Task: estimate the r²SCAN+rVV10 result for the reaction Si-H + H2 → Si-H + H2 of one molecule with one Si-H bond in Si52N56H16 supercell representing Si-rich amorphous SiN:H with 13 at% H (attacked Si[1H, 1N, 2Si] on a typical 1.49 Å bond, leaving H[1Si]) (remark: barely checked against measurements; the glass is a bond-switching model; other bonds change too; probably about 0.2 eV too low, to judge by coupled cluster on molecules).
Answer: TS energy (relative to the isolated molecule and bare glass) 2.52 eV and barrier to reaction from the molecule's energetically most favourable state beside the bond 2.10 eV

Task: estimate the r²SCAN on r²SCAN+rVV10 geometries result for the reaction Si-O + H2 → Si-H + H-O of one molecule with one Si-O bond in glassy Zn2SiO4 (at a representative 1.68 Å Si–O bond, attacked Si coordinated by 4 O, leaving O by 1 Si and 3 Zn at 87°, 108° and 108° to the bond) (remark: barely checked against measurements; a learned potential made the glass; other bonds change too; probably about 0.2 eV too low, to judge by coupled cluster on molecules; the search is unsure in glasses with a metal; reducing the cations instead may be far more favourable; the highest of 2 saddles).
Answer: TS energy (relative to the isolated molecule and bare glass) 2.50 eV and barrier to reaction from the molecule's energetically most favourable state beside the bond 2.34 eV

Task: estimate the r²SCAN+rVV10 result for the reaction Si-C + HCl → Si-Cl + H-C of one molecule with one Si-C bond in non-crystalline SiC hydrogenated to 42 at.% H (cell formula Si40C44H60) (at one 1.9 Å bond chosen for a low-lying TS, where the attacked Si has 4 C neighbors and the leaving C has 4 Si, at 84°, 104° and 136° to the bond) (remark: barely checked against measurements; the glass is a bond-switching model; probably about 0.2 eV too low, to judge by coupled cluster on molecules; the highest of 2 saddles).
Answer: TS energy (relative to the isolated molecule and bare glass) 0.45 eV and barrier to reaction from the molecule's energetically most favourable state beside the bond 0.66 eV

Task: estimate the rev-vdW-DF2 on r²SCAN+rVV10 geometries result for the reaction Al-O + NH3 → Al-NH2 + H-O of one molecule with one Al-O bond in glassy Al2SiO5 (one bond selected for low TS and product energies, r = 1.72 Å, CN(attacked Al) = 4 O, CN(leaving O) = 2 Al, angle at the leaving atom 169°) (remark: barely checked against measurements; a learned potential made the glass; other bonds change too; probably about 0.2 eV too low, to judge by coupled cluster on molecules; the search is unsure in glasses with a metal; the attacked bond doesn't fully break).
Answer: TS energy (relative to the isolated molecule and bare glass) -0.28 eV

Task: estimate the PBE0-D3(BJ) on r²SCAN+rVV10 geometries result for the reaction Si-H + H2 → Si-H + H2 of one molecule with one Si-H bond in hydrogenated amorphous silicon carbonitride (SiCN:H) with 21% H (modelled as Si46N32C26H28) (at one 1.49 Å bond picked as typical, with the attacked Si bonded to 1 H, 2 N and 1 C, and the leaving H to 1 Si) (remark: barely checked against measurements; the glass is a bond-switching model; other bonds change too; this glass's gap and easiest reactions may be those of defects; probably about 0.2 eV too low, to judge by coupled cluster on molecules).
Answer: TS energy (relative to the isolated molecule and bare glass) 2.50 eV and barrier to reaction from the molecule's energetically most favourable state beside the bond 2.67 eV

Task: estimate the PBE0-D3(BJ) on r²SCAN+rVV10 geometries result for the reaction Ge-S + H2 → Ge-H + H-S of one molecule with one Ge-S bond in glassy GeS2 (at one Ge–S–Ge linkage of 104°, 2.14 Å breaking bond selected for a low-energy final state, target Ge bonded to 3 S, leaving S to 2 Ge) (remark: barely checked against measurements; a learned potential made the glass; probably about 0.2 eV too low, to judge by coupled cluster on molecules; the attacked bond doesn't fully break).
Answer: TS energy (relative to the isolated molecule and bare glass) 1.18 eV and barrier to reaction from the molecule's energetically most favourable state beside the bond 1.30 eV

Task: estimate the PBE0-D3(BJ) on r²SCAN+rVV10 geometries result for the reaction Si-C + H2S → Si-SH + H-C of one molecule with one Si-C bond in Si32C16O48H32 supercell representing OSG (SiCOH) with one CH2 bridge per three oxygen bridges (a single typical 1.85 Å bond between the attacked Si (bound to 2 O, 2 C) and the leaving C (bound to 2 H, 2 Si, angles to the bond 110°, 110°, 111°)) (remark: barely checked against measurements; the glass is a bond-switching model; probably about 0.2 eV too low, to judge by coupled cluster on molecules).
Answer: TS energy (relative to the isolated molecule and bare glass) 2.16 eV and barrier to reaction from the molecule's energetically most favourable state beside the bond 2.78 eV

Task: estimate the PBE0-D3(BJ) on r²SCAN+rVV10 geometries result for the reaction Ta-N + H2 → Ta-H + H-N of one molecule with one Ta-N bond in glassy Ta3N5 (mean of representative bonds, n = 3) (remark: barely checked against measurements; a learned potential made the glass; probably about 0.2 eV too low, to judge by coupled cluster on molecules; the search is unsure in glasses with a metal; many such bonds gave no path; at some sites the attacked bond doesn't fully break).
Answer: TS energy (relative to the isolated molecule and bare glass) 1.74 eV